Simulation summary

At the r2SCAN + transition-state theory level, interstitial H in amorphous InGaZnO4 (cooling rate of 270 × 10¹² K/s) (mean over samples) (remark: a learned potential made the glass; the activation energy is too high, to judge by measurements) shows a log₁₀(D / cm² s⁻¹) at 100 °C for EF = E_CBM, including trapping at q = -1 of -18.8, a log₁₀(D / cm² s⁻¹) at 200 °C for EF = E_CBM, including trapping at q = -1 of -15.1, a log₁₀(D / cm² s⁻¹) at 300 °C for EF = E_CBM, including trapping at q = -1 of -12.8 and a log₁₀(D / cm² s⁻¹) at 400 °C for EF = E_CBM, including trapping at q = -1 of -11.1.